Simulation summary

GGA-PBEsol predicts that neutral Se on the S site (Se_S) (site 2 of 2) in Cd2SSe (P3m1) (32-atom simulation cell, with respect to the elemental phases) has an E_f of 0.13 eV.
RPBE predicts that neutral P on the In site (P_In) (site 2 of 3) in Ga3In3PAs5 (R3) (24-atom simulation cell, with respect to the elemental phases) (remark: doubtful: it includes the strain energy of another functional's geometry) has an E_f of 1.55 eV.
rev-vdW-DF2 predicts that a neutral Mo interstitial (Mo_i) in Mo2S3Te (P3m1) (24-atom simulation cell, with respect to the elemental phases) (remark: doubtful: the cells may differ in a second way, such as a distortion that only some of them made, so their differences needn't come from the stated change) has an E_f of 2.93 eV.
SevenNet-0+D3(BJ) (machine-learned potential) gives a neutral Ge vacancy (site 1 of 2) in HfZrGe2O8 (I-4) (24-atom cell, from the pure elements) an E_f of 11.45 eV.
GGA-PBE gives the neutral H interstitial (H_i) in InSc2Y2N5 (C2/m) (30-atom simulation cell, with respect to the elemental phases) an E_f of 0.79 eV.
GGA-PBEsol predicts that a neutral La-on-Y antisite (site 3 of 3) in LaY3O6 (P3m1) (30-atom cell, from the pure elements) has an E_f of 0.43 eV.
optB88-vdW gives neutral Ta on the Mo site (Ta_Mo) (site 1 of 2) in Mo2WTaS8 (P3m1) (36-atom simulation cell, with respect to the elemental phases) (remark: doubtful: it includes the strain energy of another functional's geometry) an E_f of -0.63 eV.
PBE+D3(BJ) predicts that neutral Sn on the Si site (Sn_Si) in SnSiO4 (P-42_1m) (24-atom simulation cell, with respect to the elemental phases) (remark: doubtful: it includes the strain energy of another functional's geometry) has an E_f of 3.87 eV.
SevenNet-l3i5+D3(BJ) (machine-learned potential) gives the neutral Cu interstitial (Cu_i) in Ta2O5 (Pbam) (28-atom supercell, O-rich conditions) an E_f of 1.61 eV.
PBE+D3 predicts that a neutral Sn vacancy (next to 5 S and 1 Se) in Sn2S3Se (Imm2) (24-atom cell, from the pure elements) (remark: doubtful: it includes the strain energy of another functional's geometry) has an E_f of 3.03 eV.
PET-OMat-S (machine-learned potential) predicts that neutral Bi on the Tl site (Bi_Tl) in BiTlSe2 (R-3m) (28-atom simulation cell, with respect to the elemental phases) has an E_f of 1.11 eV.
GGA-PBE gives a neutral Al vacancy (V_Al) in Al2Na2SiGe (P4mm) (24-atom simulation cell, with respect to the elemental phases) an E_f of 1.31 eV.
MACE-MPA-0 (machine-learned potential) gives a neutral Cu-on-Bi antisite in BiCu (P63/mmc) (32-atom cell, Bi-rich) an E_f of 0.92 eV.
PBE+rVV10L predicts that the neutral Cu interstitial (Cu_i) in Hf3S4Se2 (P-3m1) (36-atom simulation cell, with respect to the elemental phases) (remark: doubtful: it includes the strain energy of another functional's geometry) has an E_f of 0.41 eV.
r²SCAN gives a neutral C vacancy (V_C) in rocksalt NbC (Fm-3m) (54-atom supercell, C-rich conditions) (remark: doubtful) an E_f of 0.20 eV.
GGA-PBEsol gives a neutral Ge vacancy (V_Ge) in HfGe2SiO8 (Cmmm) (24-atom simulation cell, with respect to the elemental phases) an E_f of 9.94 eV.
SevenNet-l3i5+D3(BJ) (machine-learned potential) gives neutral Mg on the Zn site (Mg_Zn) (site 3 of 4) in Zn2MgO3 (P3m1) (36-atom simulation cell, with respect to the elemental phases) an E_f of -2.52 eV.
GGA-PBEsol gives a neutral Cu interstitial in marcasite FeS2 (Pnnm) (24-atom cell, Fe-rich) an E_f of 3.35 eV.
SevenNet-0+D3(BJ) (machine-learned potential) predicts that neutral B on the Al site (B_Al) (site 1 of 2) in Al2GaBN4 (Aem2) (32-atom simulation cell, with respect to the elemental phases) has an E_f of 2.33 eV.
SevenNet-l3i5 (machine-learned potential) gives a neutral Sn vacancy in SnGeO4 (Cmmm) (24-atom cell, from the pure elements) an E_f of 10.48 eV.
r²SCAN predicts that a neutral Sn vacancy (site 3 of 4) in Sn4Ge7Si (P3m1) (36-atom cell, from the pure elements) has an E_f of 2.54 eV.
GGA-PBE gives neutral W on the Mo site (W_Mo) in MoW2C3 (P-6m2) (24-atom simulation cell, with respect to the elemental phases) an E_f of -0.03 eV.
DFT-LDA predicts that a neutral O vacancy (V_O) (4-fold site) in La2O3 (C2/m) (in-plane strain: -2.4% biaxial, plane: (10-10), cell size: 30 atoms, μ_O at the O-rich limit) has an E_f of 7.06 eV.
DFT-LDA gives a neutral S-on-Mo antisite (site 1 of 2) in TiMo2TaS8 (Pmm2) (24-atom cell, from the pure elements) (remark: doubtful: it includes the strain energy of another functional's geometry) an E_f of 3.81 eV.
GGA-PBEsol predicts that a neutral O vacancy (next to 4 Mg and 2 Zn) in Mg5ZnO6 (C2/m) (24-atom cell, from the pure elements) has an E_f of 5.64 eV.
PBE+D4 gives a neutral Cd vacancy (next to 1 Se and 3 Te) in Cd8SSeTe6 (Pmm2) (32-atom cell, from the pure elements) (remark: doubtful: it includes the strain energy of another functional's geometry) an E_f of 2.83 eV.
PET-MAD-S 1.6 (machine-learned potential) predicts that a neutral F interstitial in trigonal Te (P3121) (27-atom cell, from the pure elements) has an E_f of -1.70 eV.
optB88-vdW gives a neutral Au vacancy (V_Au) in AuTlP2 (R3m) (28-atom simulation cell, with respect to the elemental phases) (remark: doubtful: it includes the strain energy of another functional's geometry) an E_f of -0.90 eV.
GGA-PBEsol gives a neutral Al vacancy (next to 9 Al and 3 Ga) in GaAl4 (P-1) (35-atom cell, Al-rich) an E_f of 0.62 eV.
GGA-PBE predicts that a neutral N vacancy (next to 2 Ge and 1 Hf) in HfGe5N8 (I-4) (28-atom cell, from the pure elements) (remark: doubtful: it includes the strain energy of another functional's geometry) has an E_f of 1.07 eV.
When Fe (bcc, Im-3m) is measured, the vacancy formation energy is 1.54 eV (paramagnetic). GGA-PBEsol predicts that a neutral Fe vacancy in Fe (Fm-3m) (27-atom cell, from the pure elements) (remark: doubtful) has an E_f of 2.31 eV.
AM05 gives a neutral C vacancy (next to 3 Nb and 3 Zr) in ZrNb3C2N2 (P3m1) (32-atom cell, from the pure elements) (remark: doubtful: it includes the strain energy of another functional's geometry) an E_f of 1.49 eV.